Calculated properties

RPBE gives Zr5Sb4 (P6_3/mcm, hexagonal) (compare: mixture) a volume in RPBE of 22.81 Å³ per atom and a formation energy in RPBE of -0.653 eV per atom.
RPBE gives Li6Ba2Au (P4mm) (compare: mixture) a volume in RPBE of 30.79 Å³ per atom and a formation energy in RPBE of -0.152 eV per atom.